{"formula": "LiRaAgAs2", "sg": "F222", "xc": "SCAN+rVV10", "volume per atom [Å³/atom]": 23.2}
{"formula": "TaWMo2Se8", "sg": "Imm2", "case": "Al substituting for Mo, 1 in 4", "xc": "MACE-MPA-0 (machine-learned potential)", "remark": "doubtful: it includes the strain energy of another functional's geometry", "substitutional energy [eV]": 1.83}
{"formula": "O2 Rb1 Sc1", "sg": "No. 122", "case": "(110)-oriented surface, 10.5 Å film", "xc": "r²SCAN+D3(BJ)", "EA [eV]": 1.23}
{"formula": "Cu3 S1 Sb1 Te3", "sg": "No. 8", "xc": "GAM", "density of states N(E) averaged over approximately EF ± 0.4 eV [states/eV per atom]": 0.421}
{"formula": "Chevrel-phase Mo₆BiSe₈", "xc": "HSE06", "density of states N(E) averaged over approximately EF ± 0.4 eV [states/eV per atom]": 0.302}
{"formula": "Fe2 K6 O5", "sg": "No. 8", "case": "point defect Cl(O) (site 2 of 3), 1 in 10", "xc": "PBEsol+U", "net spin magnetic moment per cell [μB]": 1, "largest on-site spin moment [μB]": 3.526}
{"formula": "tetragonal YC₂", "sg": "No. 139", "case": "point defect Cl(C), 1 in 16", "xc": "r2SCAN", "density of states N(E) averaged over approximately EF ± 0.4 eV [states/eV per atom]": 0.240}
{"formula": "Cu2 Ni1 Pd1", "sg": "No. 166", "case": "(10-10)-oriented surface, 6.7 Å film", "xc": "WC", "density of states N(E) averaged over approximately EF ± 0.2 eV [states/eV per atom]": 0.946, "spin polarisation in the vicinity of the Fermi level [%]": -44.17, "largest on-site spin moment [μB]": 0.639}
{"formula": "Ca1 Ru1 Y2", "sg": "No. 123", "case": "(110)-oriented surface, 4.8 Å film", "xc": "rev-vdW-DF2", "remark": "doubtful: it includes the strain energy of another functional's geometry", "surface formation energy [J/m²]": 0.95}
{"formula": "Ba1 Pt1 Si3", "sg": "No. 107", "xc": "r²SCAN+rVV10", "density of states N(E) averaged over approximately EF ± 0.4 eV [states/eV per atom]": 0.310}
{"formula": "Al1 C1 Cr1 Ti1", "sg": "No. 187", "xc": "r²SCAN+rVV10", "ΔEf [eV/atom]": -0.44}
{"formula": "Ir1 Ru3", "sg": "No. 194", "case": "(0001)-oriented surface, 8.6 Å film", "xc": "HISS", "electron work function [eV]": 5.10}
{"formula": "Sr4ZnIn", "case": "(110) film, about 8 Å thick, with Ga for the outermost In", "xc": "HSE06", "density of states N(E) averaged over approximately EF ± 0.2 eV [states/eV per atom]": 0.740}
{"formula": "Co1 Cu8", "sg": "No. 139", "xc": "MACE-MPA-0 (machine-learned potential)", "volume per atom [Å³/atom]": 11.9}
{"formula": "Ba1 Cu2 Ir8 Sb6 Sr3", "sg": "No. 42", "xc": "PET-OMat-S (machine-learned potential)", "Voigt–Reuss–Hill shear modulus [GPa]": 37.68, "Young's modulus (Voigt–Reuss–Hill average) [GPa]": 101.4, "highest Gamma-point phonon wavenumber of the calculated cell [cm^-1]": 212.8, "formation energy referenced to the P-4m2 phases of Sr₂Ir₄CuSb₃ and Ba₂Ir₄CuSb₃ [meV per atom]": 1.525, "ν (Hill average)": 0.346, "longitudinal wave velocity of the polycrystalline aggregate [km s⁻¹]": 3.858}
{"formula": "Al1 Cu1 La1 Si2", "sg": "No. 119", "case": "(100)-oriented surface, 8.1 Å film", "xc": "LDA", "remark": "doubtful", "density of states N(E) averaged over approximately EF ± 0.2 eV [states/eV per atom]": 0.356}
{"formula": "Sb1 Se2", "sg": "No. 12", "xc": "LDA", "electron band mass [m0]": 0.20}
{"formula": "Al1 Ga2 Ru3", "sg": "No. 65", "xc": "r2SCAN", "length of lattice vector a [angstrom]": 4.226, "cell length b [angstrom]": 12.69, "lattice parameter c [angstrom]": 2.998, "calculated density [g/cm³]": 9.701, "mean nearest-neighbour distance [angstrom]": 2.581, "shortest interatomic distance [angstrom]": 2.572}
{"formula": "Cu1 Pt1 Zr4", "sg": "No. 123", "case": "(110)-oriented surface, 4.6 Å film", "xc": "PBEsol", "density of states N(E) averaged over approximately EF ± 0.2 eV [states/eV per atom]": 1.265}
{"formula": "kotulskite (PdTe)", "case": "point defect Sn(Te), 1 in 16", "xc": "r²SCAN+rVV10", "density of states N(E) averaged over approximately EF ± 0.4 eV [states/eV per atom]": 0.492}
{"formula": "Ge2 Hf2 Ta1", "sg": "No. 127", "case": "neutral point defect V(Ge), 30-atom cell", "xc": "LAK", "density of states N(E) averaged over approximately EF ± 0.4 eV [states/eV per atom]": 0.481}
{"formula": "Cl5 Cs2 Ni1", "sg": "No. 107", "xc": "r²SCAN50", "calculated band gap [eV]": 3.29}
{"formula": "C2 Si1 Zr4", "sg": "No. 63", "case": "point defect P(C), 1 in 8", "xc": "HSE06", "density of states N(E) averaged over approximately EF ± 0.4 eV [states/eV per atom]": 0.359}
{"formula": "Ga12 Sc3 Zr1", "sg": "No. 123", "case": "point defect Cd(Sc) (site 2 of 2), 1 in 6", "xc": "r2SCAN", "remark": "doubtful", "density of states N(E) averaged over approximately EF ± 0.4 eV [states/eV per atom]": 0.344}